DFT results

formula	space group	method	cell volume per atom [Å^3/atom]
BaCa3	Fm-3m	DFT (PBEsol)	44.1